DFT results

Task: estimate the r²SCAN on HSE06 geometries result for B on C's site next to Ge on Si's site in 4H-SiC (P63mc) (4H polytype, charge +1, spin 1, on the hexagonal site of Si and the quasi-cubic site of C, about C1 symmetry, nucleus: C with 4 Si at 1.89 to 1.90 Å, 3.04 Å from the atom with the most spin) (remark: the ground state is unsure; in a test radical the isotropic part was over 25% off the all-electron value).
Answer: isotropic ¹³C hyperfine coupling a 11.5 MHz and axial ¹³C hyperfine coupling b (A∥ = a + 2b) 5.34 MHz

Q: What does HSE give for Pt on C's site in C (Fd-3m) (charge -2, spin 1, about C3v symmetry, nucleus: C with 4 C at 1.51 to 1.56 Å, 3.86 Å from the atom with the most spin, mean of 3 alike) (remark: the ground state is unsure)?
A: The isotropic ¹³C hyperfine coupling a is 7.49 MHz, the axial ¹³C hyperfine coupling b (A∥ = a + 2b) is 0.66 MHz, the net spin on the atom (in its Voronoi cell) is 0.009 electrons, the net s spin on the atom (in its PAW sphere) is 0.002 electrons and the net p spin on the atom (in its PAW sphere) is 0.006 electrons.